Simulation summary

* calcium pyroantimonate (space group #12): PBEsol direction-averaged hole mass mh (harmonic mean) 2.275 m_e, Hill shear modulus 28.87 GPa, Hill Young's modulus EH 77.85 GPa, Poisson's ratio νH in the Hill approximation 0.348, polycrystalline longitudinal sound velocity 5.507 km s⁻¹
* NaKTl2Br4 (space group #65): PBEsol (remark: doubtful) direction-averaged hole mass mh (harmonic mean) 0.316 m_e